Simulation summary

LDA predicts that the (11-20) surface of Ti2SiGe [P-6m2] (7.0 Å film) has a D(E) averaged from about 0.2 eV below to about 0.2 eV above E$_F$ of 1.109 states/eV per atom. B3LYP gives coesite (SiO$_2$) a calculated max. energy gap near E$_F$ of 8.052 eV and a calculated energy gap between occupied and unoccupied states of 8.052 eV. In experiments on SiO2 (amorphous), the band gap is 8.9 eV (approximate).